Simulation summary

interstitial H in a-InGaZnO4 at a reduced density of 4.75 g/cm³, charge state +1, H forms a hydroxyl on an O with two Zn neighbours (2.05, 2.24 Å) and one In (2.26 Å), nearest other O 2.66 Å from H by r²SCAN (remark: a learned potential made the glass; this method's wavenumbers just missed their lab check) → harmonic O-H stretch wavenumber 3753 cm-1, O-H bond length 0.967 Å, Bader charge of H 0.58 e